{"compound": "HCHO adsorption complex on clean Ru(0001)", "system": "adsorbed as the whole molecule, 0.99 per square nanometre", "method": "r2SCAN+rVV10", "sum of the net atomic Bader charges over the adsorbate [e]": -0.63, "change in work function on adsorption (ΔΦ) [eV]": -0.17}